First-principles data

r2SCAN run on an extra Bi atom in amorphous Ni50Ta50, relaxed from the largest voids, mean over sites (remark: not checked against measurements; a learned potential made the glass) finished: solution energy (against bulk Bi) = 2.53 eV, solution energy at the easiest hop's saddle (against bulk Bi) = 4.13 eV
r2SCAN run on additional Y atom in organosilicate glass (SiCOH) containing one CH3 group for every three Si, q = +2 e, Fermi level in mid-gap, arithmetic mean over the global-minimum sites of the cells (remark: not checked against measurements; the glass is a bond-switching model) finished: solution energy (against bulk Y) = 0.48 eV, solution energy (against a free Y atom) = -3.63 eV
optB86b-vdW on r2SCAN geometries run on NiSi2 in Fm-3m, Pd on Si's site (remark: not checked against measurements; may not be converged with the cell's size) finished: solution energy (against bulk Pd and bulk Si) = -0.88 eV
rev-vdW-DF2 on r2SCAN+rVV10 geometries run on a-MgSiO₃, one H2O molecule, energetically preferred site in one glass model, centered 1.61 Å from the nearest atom of the unperturbed network, closest approach H–O at 1.29 Å (remark: not checked against measurements; a learned potential made the glass; bonds of the glass change; for the intact gas, which may also react with the glass) finished: solution energy (from the free gas, negative if bound) = -1.18 eV
optB86b-vdW on r2SCAN geometries run on trigonal Ni₂Al₃ in P-3m1, Ru_Al, lowest-energy inequivalent site, rich limits bounded by the elemental phases or spontaneous vacancy formation, competing compounds not considered (remark: not checked against measurements) finished: solution energy (Ni-rich, Ru from bulk Ru) = 1.01 eV, solution energy (Al-rich, Ru from bulk Ru) = 2.04 eV
r2SCAN run on cubic AuAl₂ in Fm-3m, Zr_Au, chemical potentials bounded by the elemental phases or spontaneous vacancy formation, competing compounds not considered (remark: not checked against measurements) finished: solution energy (Au-rich, Zr from bulk Zr) = 3.57 eV, solution energy (Al-rich, Zr from bulk Zr) = 2.12 eV
HSE06 on r2SCAN geometries run on a-SiOₓ, x = 1.75, with a single Co interstitial, q = -1 e, Fermi level in mid-gap, arithmetic mean over the global-minimum sites of the cells (remark: not checked against measurements; the glass is a bond-switching model; this method may prefer other sites) finished: solution energy (against a free Co atom) = 0.84 eV
optB86b-vdW on r2SCAN geometries run on W2C in P-31m, In on W's site (remark: not checked against measurements) finished: solution energy (against bulk In and bulk W) = 2.84 eV
r2SCAN run on tetragonal Ru₂Al₃ in I4/mmm, S bound to the Al vacancy, most favorable of the nonequivalent Al sites, S surrounded by 4 Ru and 5 Al, counting the cost of creating the vacancy, S supplied by H₂S with H₂ evolution, Al chemical potential from its elemental phase (remark: not checked against measurements) finished: solution energy (without zero-point energy) = 1.07 eV, solution energy (with zero-point energy) = 0.99 eV
PBEsol on r2SCAN geometries run on tetragonal MoSi₂ in I4/mmm, Re_Mo (remark: not checked against measurements; may not be converged with the cell's size) finished: solution energy (against bulk Re and bulk Mo) = 0.36 eV
r2SCAN+rVV10 on rescaled r2SCAN geometries run on trigonal V₂N in P-31m, O bound to the N vacancy, most favorable of the nonequivalent N sites, O in 6-fold V coordination, counting the cost of creating the vacancy, chemical potentials of O from gaseous O₂ and of N from its elemental phase (remark: not checked against measurements) finished: solution energy (without zero-point energy) = -0.81 eV, solution energy (with zero-point energy from r2SCAN) = -0.76 eV
RPBE on rescaled r2SCAN geometries run on tetragonal Ta in P4₂/mnm, B–vacancy complex, most stable inequivalent Ta site, B coordinated by 10 Ta, vacancy formation included, B from B₂H₆ releasing H₂ (remark: not checked against measurements) finished: solution energy (without zero-point energy) = 1.15 eV, solution energy (with zero-point energy from r2SCAN) = 0.77 eV
RPBE on rescaled r2SCAN geometries run on orthorhombic ZrSi₂ in Cmcm, Clᵢ, minimum-energy position, for HCl decomposing to dissolved Cl and free H₂ (remark: not checked against measurements) finished: solution energy (without zero-point energy) = 5.00 eV, solution energy (with zero-point energy from r2SCAN) = 5.00 eV
r2SCAN+rVV10 on rescaled r2SCAN geometries run on cubic HfN in Fm-3m, Brᵢ, minimum-energy Br_N kick-out configuration, Br adjacent to 4 N and 6 Hf, N host atoms displaced from lattice sites, Br from Br₂ gas (remark: not checked against measurements; the small cell strains the interstitial, raising its energy) finished: solution energy (without zero-point energy) = 9.98 eV, solution energy (with zero-point energy from r2SCAN) = 10.02 eV
r2SCAN run on hexagonal WC in P-6m2, Feᵢ (remark: not checked against measurements) finished: solution energy (against bulk Fe) = 6.46 eV
r2SCAN run on Mo2C in Pbcn, Ta on Mo's site, rich limits set by the pure elements or spontaneous vacancies, ignoring other compounds (remark: not checked against measurements) finished: solution energy (Mo-rich, Ta from bulk Ta) = -0.89 eV, solution energy (C-rich, Ta from bulk Ta) = -1.14 eV